DFT results

H2* dissociation to 2 H* on Rh(111) + 2.5 MeCp/nm² (1.57 nm² surface supercell) was studied in optB88-vdW//rev-vdW-DF2 (remark: the same calculation in rev-vdW-DF2 missed its lab check on clean surfaces' barriers; any barrier to entering the layer is left out; no saddle, as the path falls straight to the products), where its energy of the proposed path's top relative to the gas-phase reactant equals 0.07 eV.
Within RPBE//rev-vdW-DF2, the reaction Ru(C6H6)(tmm)* → Ru(tmm)* + C6H6* on Ru(0001) precovered with 3.1 tmm per nm² (1.59 nm² cell, tmm: trimethylenemethane) (remark: no saddle, and the path may rise further) is found to have an energy of the proposed path's top relative to the gas-phase reactant of 6.47 eV.
Within optB88-vdW//rev-vdW-DF2, the reaction Mo((CH3)3CN)2Cl2* → Mo((CH3)3CN)2Cl* + Cl* on Mo(110) precovered with 9.1 NH per nm² (1.75 nm² surface supercell) (remark: the same calculation in rev-vdW-DF2 missed its lab check on clean surfaces' barriers; the layer has a lower arrangement that the search missed; the barrier may be far too high, as the path may not begin at the reactant's lowest pose; no saddle was found on the path) is found to have an energy of the proposed path's top relative to the gas-phase reactant of -3.13 eV.
the reaction Mo((CH3)3CN)2(N(CH3)2)2* → Mo((CH3)3CN)2(N(CH3)2)* + N(CH3)2* on Si-terminated tetragonal MoSi2(112) precovered with 19.4 Mo per nm² (1.65 nm² surface supercell) was studied in r2SCAN+rVV10//rev-vdW-DF2 (remark: the same calculation in rev-vdW-DF2 missed its lab check on clean surfaces' barriers; no saddle, as the path falls straight to the products), where its energy of the proposed path's top relative to the gas-phase reactant equals -6.93 eV.